Calculated properties

According to PBEsol, CoZn (P6/mmm) (ferromagnetic order) has a magnetization M of 0.6 μB/atom.
According to PBE, Hf₂TiMoSi₂ (P2₁/m) ((010) in-plane biaxial strain of +2.4%, no out-of-plane cell relaxation) has a magnetization M of 0.1 μB/atom.
According to PBEsol, TiMo2CrB4 (Amm2) (+1% biaxial strain in the (100) plane) has a magnetization M of 0.1 μB/atom.
According to PBE, AgCrTe2 (R3m) (+1% biaxial strain in the (0001) plane) has a magnetization M of 0.8 μB/atom.